First-principles data

Task: estimate the r2SCAN result for NiAl (Pm-3m) (in shear on (112) along [11-1], other stresses relaxed) (remark: past the first instability in r2SCAN).
Answer: Ni-Al bond length (most elongated bond of this type) under a shear strain of 14% 2.574 Å, Ni-Al bond length (most elongated bond of this type) under a shear strain of 17.5% 2.618 Å, Ni-Al bond length (most elongated bond of this type) under a shear strain of 21% 2.671 Å, Ni-Al bond length (most elongated bond of this type) under a shear strain of 24.5% 2.732 Å, Ni-Al bond length (most elongated bond of this type) under a shear strain of 28% 2.799 Å and Ni-Al bond length (most elongated bond of this type) under a shear strain of 31.5% 2.872 Å

Task: estimate the r2SCAN+rVV10 result for pyridine adsorbed on Si(111), with one F on each top Si atom (undissociated, 0.87 molecules/nm²) (remark: an idealized termination).
Answer: slab deformation energy 1.76 eV, E_def(adsorbate) 0.04 eV, interaction energy of adsorbate and substrate frozen in their adsorbed geometries -2.23 eV and dispersion component of the adsorption energy from the nonlocal correlation functional -0.36 eV